Ti4CoSe8 (space group C2/m) was studied in r2SCAN meta-GGA, where its E_f equals -1.21 eV/atom.
Within MACE-MPA-0 (machine-learned potential), Cu4MnSi2S7 (space group C2) is found to have an E_f of -0.50 eV/atom.
Within r²SCAN+D3(BJ), C4H12CuN2O6 (space group C2/c) is found to have an E_f of -0.69 eV/atom.
La3Zn2Ga4 (space group C2/m) was studied in DFT (PBEsol), where its E_f equals -0.59 eV/atom.